DFT results

La4Ir2Rh (C2/m), (110) surface, 12.2 Å film; v2-sregTM; workfunction 2.70 eV
chromium triiodide, manganese replacing chromium in a sheet, 1 in 8; mBEEF; workfunction 6.04 eV
PtPd2Ni4 (11-20) (#160), 5.3 Å film; PBEsol; workfunction 4.87 eV
V8Ir (100) (#139), 8.9 Å film; r2SCAN; workfunction 3.99 eV
Au2Pd3Sn2 (001) (#12), 19.6 Å film; PBEsol; workfunction 4.61 eV
InGaTe2, neutral tellurium on the gallium site in a sheet, 36-atom cell; r2SCAN (remark: doubtful); workfunction 4.72 eV
Au6AgIn2 (P42/mnm), (100) surface, 17.8 Å film; vdW-DF-cx; workfunction 4.37 eV
PtNi2CuAl4 (110) (#99), 10.3 Å film; r2SCAN; workfunction 4.80 eV
Sc5ZrP6 (010) (#12), 16.7 Å film; HSE06; workfunction 3.80 eV
TaRh3, film with its surfaces parallel to the (0001) planes, about 11 Å thick, with Co for the outermost Rh; PBEsol; workfunction 4.76 eV
Ca3PtAl3Sn2 (10-10) (#189), 12.5 Å film; r2SCAN+SOC; workfunction 3.29 eV
W2Mo3 (110) (#139), 8.9 Å film; r2SCAN; workfunction 4.76 eV
Pd6InBi2, film with its surfaces parallel to the (10-10) planes, about 13 Å thick (on the ordered crystal's own axes), with Zn for the outermost Pd; HSE06; workfunction 4.10 eV
Zr2Zn3 (100) (#43), 4.6 Å film; optPBE-vdW; workfunction 4.34 eV
Sb4S2SeTe3 (#8), 2D sheet, 3 layers; r2SCAN+D3(BJ) (remark: doubtful); workfunction 6.02 eV
YPtP (11-20) (#187), 12.2 Å film; HSE06; workfunction 4.06 eV